Calculated properties

| Crystal | Symmetry | System | Theory | Result |
|---|---|---|---|---|
| anti-CdI2-type tantalum hemicarbide | - | - | r2SCAN | γ (most stable face and termination, C-rich limit) 3.13 J/m2; C-rich-limit work function ϕ of the energetically favoured termination of the easiest-to-form face 4.95 eV |
| Mo2GaC MAX phase | P6_3/mmc | - | r2SCAN | γ (most stable face and termination, C-rich limit) 1.63 J/m2; C-rich-limit work function ϕ of the energetically favoured termination of the easiest-to-form face 4.29 eV |
| Zr3GaC2 | P6_3/mmc | - | r2SCAN | γ (most stable face and termination, C-rich limit) 1.85 J/m2; C-rich-limit work function ϕ of the energetically favoured termination of the easiest-to-form face 4.50 eV |
| Ti4TaC4 | I4/m | - | r2SCAN | γ (most stable face and termination, C-rich limit) 1.85 J/m2; C-rich-limit work function ϕ of the energetically favoured termination of the easiest-to-form face 3.89 eV |
| La3CSb | P4/mbm | rich: C | r2SCAN | γ (most stable face and termination, C-rich limit) 0.35 J/m2; C-rich-limit work function ϕ of the energetically favoured termination of the easiest-to-form face 2.49 eV |
| Ti5VC6 | C2/m | - | r2SCAN | γ (most stable face and termination, C-rich limit) 1.63 J/m2; C-rich-limit work function ϕ of the energetically favoured termination of the easiest-to-form face 4.29 eV |
| Ti3Ta2C4 | C2/m | - | r2SCAN | γ (most stable face and termination, C-rich limit) 2.01 J/m2; C-rich-limit work function ϕ of the energetically favoured termination of the easiest-to-form face 4.01 eV |
| Ti4MoC5 | P63/mmc | rich: C | r2SCAN | γ (most stable face and termination, C-rich limit) 2.58 J/m2 |
| Zr3CdC2 | P63/mmc | - | r2SCAN | γ (most stable face and termination, C-rich limit) 0.88 J/m2; C-rich-limit work function ϕ of the energetically favoured termination of the easiest-to-form face 4.10 eV |
| HfZr5C5 | C2/m | - | r2SCAN | γ (most stable face and termination, C-rich limit) 1.62 J/m2 |
| Ti4AgC3 | P6_3/mmc | - | r2SCAN | γ (most stable face and termination, C-rich limit) 0.75 J/m2; C-rich-limit work function ϕ of the energetically favoured termination of the easiest-to-form face 3.34 eV |